Computed values

| Formula | Method | Remark | Result |
|---|---|---|---|
| GaS on MoSeTe | r2SCAN+rVV10 with HSE06 band edges | this method failed a lab check: barrier for holes | hole barrier from the lower sheet into the upper 1.82 eV |
| β-MoTe₂(001)/triclinic HfZrO₄(110) [baddeleyite (110)] interface | r2SCAN+rVV10 | this method failed a lab check: work of separation | work of separation 0.423 J/m² |